compound & space group & case & theory & remark & result \\
\hline
Si & - & O–N defect pair (O$_{\mathrm{i}}$–N$_{\mathrm{i}}$), lowest-energy structure taken separately for each charge & HSE & - & thermodynamic transition level ε(+1/-1) relative to the valence band maximum at a hydrostatic volumetric strain of -1.5% 1.044 eV; thermodynamic transition level ε(+1/-1) relative to the valence band maximum at a hydrostatic volumetric strain of +1.5% 1.057 eV; CTL (+1/-1) from the valence band edge at -1% strain, [110] uniaxial loading, most favourable orientation 0.989 eV; CTL (+1/-1) from the valence band edge at +1% strain, [110] uniaxial loading, most favourable orientation 1.009 eV \\
β-SiC & - & Cl substitutional on C, lowest-energy structure taken separately for each charge & HSE & not checked against measurements & thermodynamic transition level ε(+3/+2) relative to the valence band maximum at a hydrostatic volumetric strain of -1.5% 1.496 eV; thermodynamic transition level ε(+3/+2) relative to the valence band maximum at a hydrostatic volumetric strain of +1.5% 1.491 eV; ε(+3/+2) − E$_{VBM}$ at -2% biaxial (001) strain 1.402 eV; ε(+3/+2) − E$_{VBM}$ at +2% biaxial (001) strain 1.327 eV; (+3/+2) charge transition level above the VBM at -1% strain under uniaxial stress along [110] 1.423 eV; (+3/+2) charge transition level above the VBM at +1% strain under uniaxial stress along [110] 1.449 eV \\
bixbyite In$_{2}$O$_{3}$ & Ia-3, no. 206 & Os substitutional on In, lowest-energy structure taken separately for each charge & HSE & the supercell may bias an open shell's anisotropy; its two charges lie on unlike sites or axes; not checked against measurements & thermodynamic transition level ε(+3/+2) relative to the valence band maximum at a hydrostatic volumetric strain of -1.5% 0.541 eV; thermodynamic transition level ε(+3/+2) relative to the valence band maximum at a hydrostatic volumetric strain of +1.5% 0.666 eV; charge transition level ε(+3/+2) relative to the VBM at -2% biaxial strain in the (001) plane, most favorable defect orientation 0.523 eV; charge transition level ε(+3/+2) relative to the VBM at +2% biaxial strain in the (001) plane, most favorable defect orientation 0.699 eV; CTL (+3/+2) from the valence band edge at -1% strain, [110] uniaxial loading, most favourable orientation 0.576 eV; CTL (+3/+2) from the valence band edge at +1% strain, [110] uniaxial loading, most favourable orientation 0.616 eV \\
theta-Al$_{2}$O$_{3}$ & - & Hf substitutional on Al, lowest-energy structure taken separately for each charge & HSE & the supercell may bias an open shell's anisotropy; not checked against measurements & thermodynamic transition level ε(+1/0) relative to the valence band maximum at a hydrostatic volumetric strain of -1.5% 5.681 eV; thermodynamic transition level ε(+1/0) relative to the valence band maximum at a hydrostatic volumetric strain of +1.5% 5.646 eV; ε(+1/0) − E$_{VBM}$ at -2% biaxial (001) strain 5.801 eV; ε(+1/0) − E$_{VBM}$ at +2% biaxial (001) strain 5.536 eV; (+1/0) charge transition level above the VBM at -1% strain under uniaxial stress along [100] 5.686 eV; (+1/0) charge transition level above the VBM at +1% strain under uniaxial stress along [100] 5.643 eV \\